First-principles data

According to harmonic transition-state theory on optB88-vdW//rev-vdW-DF2, the reaction N2* → 2 N* on Mo(110) precovered with 7.1 NH per nm² (1.12 nm² cell) (remark: the same calculation in rev-vdW-DF2 missed its lab check on clean surfaces' barriers; the layer has a lower arrangement that the search missed; the layer rearranges into a higher form than its reference, and a lower one may exist; the search may have missed a lower arrangement of the layer; any barrier to entering the layer is left out) has a log10 of the reactive sticking probability at 300 °C, assuming no blocking by the layer of -0.6.
At the harmonic transition-state theory on rev-vdW-DF2 level, the reaction Ru(C6H6)(chd)* → Ru(cyclo[CCHCHCHCHCH])(chd)* + H* on Ru(0001) precovered with 7.5 O per nm² (1.59 nm² cell, chd: 1,3-cyclohexadiene) (remark: this method missed its lab check on clean surfaces' barriers; the barrier may be too high, as the path starts above the reactants' lowest state; any barrier to entering the layer is left out; may be too fast, as any rise to the separated fragments isn't counted) shows a log10 of the reactive sticking probability at 300 °C, assuming no blocking by the layer of -0.1.